First-principles data

Q: What does AM05 give for a neutral O interstitial in WMo<sub>3</sub>C<sub>2</sub> (space group P2, No. 3) (24-atom cell)?
A: The mean density of states in a window of roughly ±0.4 eV centred on E<sub>F</sub> is 0.574 states/eV per atom.

Task: estimate the r²SCAN result for Ba3GaO5 (space group I4/mcm).
Answer: mean density of states in a window of roughly ±0.4 eV centred on E<sub>F</sub> 1.034 states/eV per atom

Task: estimate the TPSS result for SnZr<sub>2</sub>MoS<sub>8</sub> (space group C2/m, No. 12).
Answer: mean density of states in a window of roughly ±0.4 eV centred on E<sub>F</sub> 0.388 states/eV per atom

Task: estimate the r²SCAN result for Ca<sub>2</sub>Rh<sub>4</sub>AlSi<sub>3</sub> (space group C222, No. 21).
Answer: mean density of states in a window of roughly ±0.4 eV centred on E<sub>F</sub> 0.421 states/eV per atom